First-principles data

The etch step (*Ge)3GeBr + H2O(g) → (*Ge)2GeBr(OH) + *GeH (H2O breaking the Ge-Ge back bond) on (111) surface of germanium with one H atop every top-layer Ge atom (1.25 nm² surface cell) was studied in RPBE//r2SCAN+rVV10 (remark: not checked against measurements), where its reactant adsorption energy before reaction (negative means binding) equals -0.02 eV and its E(product) − E(separated reactants) equals 1.37 eV.
The etch step (*O)3Si(CH3) + H2O(g) → (*O)2Si(CH3)(OH) + *OH (H2O breaking the Si-O back bond) on low-cristobalite SiO2(101) carrying 4.9 single silanol (≡Si–OH) sites per nm² (1.63 nm² surface cell) was studied in RPBE//r2SCAN+rVV10 (remark: not checked against measurements), where its E_ads of the reactant (negative if bound) equals -0.38 eV.
The ligand transfer F* + CH3COCl → Cl* + CH3COF, which hands Cl to a top Zn atom (originally bonded to 4 F and 1 O) on fluorinated wurtzite ZnO(10-10) with 11.9 F/nm² (1.34 nm² surface cell) was studied in r2SCAN+rVV10 (remark: not checked against measurements; other bonds change too; the surface is metastable, as it has a lower form), where its reactant adsorption energy before reaction (negative means binding) equals -0.80 eV.
The etch step (*Si)(*SiH)SiCl2 + HCl(g) → (*Si)SiCl3 + *SiH2 (HCl breaking the Si-Si chain bond; once the site has reacted with 1 HCl) on Si(110):H (1 H per top Si) (1.25 nm² surface cell) was studied in HSE06-D3(BJ)//r2SCAN+rVV10 (remark: not checked against measurements), where its E_ads of the reactant (negative if bound) equals -0.26 eV.
Within RPBE//r2SCAN+rVV10, the ligand transfer F* + SiCl4 → Cl* + SiFCl3, which hands Cl to a top Al atom (originally bonded to 5 F; already with 1 Cl in place of as many F) on α-AlF3(01-12), five-coordinated site (1.92 nm² surface cell) (remark: not checked against measurements) is found to have a reactant adsorption energy before reaction (negative means binding) of 0.39 eV.
Within HSE06-D3(BJ)//r2SCAN+rVV10, the ligand transfer O* + Hacnac → O-H* + acnac* (acnac = 4-iminopent-2-en-2-olate), which hands acnac to a top Hf atom (originally bonded to 6 O) on clean (-111)-oriented slab of monoclinic HfO2 (1.31 nm² surface cell) (remark: not checked against measurements) is found to have a reactant adsorption energy before reaction (negative means binding) of -2.20 eV, an E(product) − E(separated reactants) of -2.31 eV and a reaction energy relative to the separated reactants, surface in its most stable configuration found of -2.61 eV.
The reaction SiH3CH3(g) → SiH3* + CH3* (dissociative adsorption; SiH3 goes to the Sn atom and CH3 to the Ge atom) at the two atoms of one dimer (bare Ge and bare Sn) on otherwise hydrogen-terminated Ge(001) 2x1 surface (2.56 nm² surface cell) was studied in rev-vdW-DF2//r2SCAN+rVV10 (remark: not checked against measurements), where its reactant adsorption energy (negative if bound) equals -0.42 eV and its reaction energy at the most stable site found, from separated reactants to product equals -0.93 eV.
Within HSE06-D3(BJ)//r2SCAN+rVV10, the reaction NH3(g) + CH3* → NH2* + CH4(g) (exchange with a surface group; the molecule's H atom bonds to the surface group's C atom, and the rest of the molecule stays on the surface) at a surface Ga atom on otherwise H-covered GaN(0001) surface at −3.0% biaxial in-plane strain (θ_H = 0.75 ML, neighbouring Ga site occupied by H, cell area 0.99 nm²) (remark: not checked against measurements) is found to have a reactant adsorption energy (negative if bound) of -1.97 eV, a reaction energy from separated reactants to separated products of -0.82 eV and a reaction energy from separated reactants to adsorbed products, before desorption of -0.60 eV.
Within rev-vdW-DF2//r2SCAN+rVV10, the reaction MeOH → OMe* + H* (dissociative adsorption) on RuO2(110) surface without adsorbates (1.18 nm² surface cell) (remark: not checked against measurements; its electronic state is in doubt; r2SCAN+rVV10's magnetism here may be an artefact) is found to have a reactant adsorption energy (negative if bound) of -1.53 eV and an energy of the product relative to the separated reactants of -1.67 eV.
The etch step *GeF + HF(g) → *GeF-F + H (on 1 O) (HF splitting its H-F bond) on fluorinated rutile GeO2(110), with 5.6 terminal F and 5.6 bridging F per nm² (1.07 nm² cell) was studied in RPBE//r2SCAN+rVV10 (remark: not checked against measurements; sensitive to the slab's thickness), where its E_ads of the reactant (negative if bound) equals -0.01 eV.
The reaction Al(CH3)3(g) → Al(CH3)2* + CH3* (dissociative adsorption; Al(CH3)2 goes to the N atom and CH3 to the In atom) at two bonded surface atoms (bare In and bare N) on bare InN(11-20) (1.40 nm² surface cell) was studied in ωB97M-V//r2SCAN+rVV10 (remark: not checked against measurements), where its reactant adsorption energy (negative if bound) equals -2.93 eV and its energy of the product relative to the separated reactants equals -2.73 eV.
The ligand transfer F* + SiCl4 → Cl* + SiFCl3, which hands Cl to a top Ga atom (originally bonded to 5 F; already with 2 Cl in place of as many F) on fivefold site of GaF3(01-12) (2.01 nm² surface cell) was studied in HSE06-D3(BJ)//r2SCAN+rVV10 (remark: not checked against measurements), where its reactant adsorption energy before reaction (negative means binding) equals -0.65 eV.
The etch step *GaF + HF(g) → *GaF-F + H (on 1 O), where F is shared with In (HF splitting its H-F bond; once the site has reacted with 1 HF) on amorphous-phase InGaZnO4 with a clean, unfunctionalized surface (at a site with one Ga that starts bonded to O at 1.87, O at 1.89, O at 1.90, O at 1.94 and F at 2.20 Å, 1.16 nm² cell) was studied in r2SCAN+rVV10 (remark: not checked against measurements; one patch of a glass that a learned potential made; the reference surface relaxed to a lower form), where its E_ads of the reactant (negative if bound) equals -0.65 eV.
Within r2SCAN+rVV10, the reaction H2(g) + Cl* → H* + HCl(g) (exchange with a surface group; the molecule's H atom bonds to the surface group's Cl atom, and the rest of the molecule stays on the surface) at a surface In atom on otherwise adsorbate-free InP(001) in the 2×4 mixed-dimer structure (next to an H-covered P atom, in-plane cell area 2.77 nm²) (remark: not checked against measurements) is found to have a reactant adsorption energy (negative if bound) of -0.07 eV, a reaction energy from separated reactants to separated products of 1.24 eV, a reaction energy from separated reactants to adsorbed products, before desorption of 1.00 eV and a product desorption energy of 0.24 eV.
Within ωB97M-V//r2SCAN+rVV10, the reaction O-H* + Ti(NMe2)4 → O-Ti(NMe2)3* + HNMe2 (first ligand exchange) on Si0.5Ge0.5(100) bearing OH at every dimer Si and H at every dimer Ge, on alternate sides of the dimer row (1.22 nm² surface cell) (remark: not checked against measurements; one random arrangement of the alloy) is found to have a reactant adsorption energy (negative if bound) of -0.92 eV, a reaction energy from separated reactants to separated products of -1.53 eV, a reaction energy from separated reactants to adsorbed products, before desorption of -1.82 eV and a product desorption energy of 0.29 eV.
The ligand transfer F* + BCl3 → Cl* + BFCl2, which hands Cl to the added Zn atom (originally bonded to 5 F) on ZnF2(110) + 1 ZnF2 unit (1.65 nm² surface cell) was studied in ωB97M-V//r2SCAN+rVV10 (remark: not checked against measurements), where its reactant adsorption energy before reaction (negative means binding) equals -1.51 eV, its reaction energy from the separated reactants to the adsorbed products, before desorption equals -1.46 eV and its energy change of reaction at infinite separation of reactants and products, using the lowest-energy form of the surface found equals -1.04 eV.